Simulation summary

[DFT-PBE] strontium titanium tin oxide (Sr2TiSnO6) in #225, under biaxial strain of +1% in the (110) plane: volume = 13.2 Å³/atom
[DFT-PBEsol] indium gallium nitride (In3GaN4) in #6, under biaxial strain of -2% in the (001) plane: volume = 14.1 Å³/atom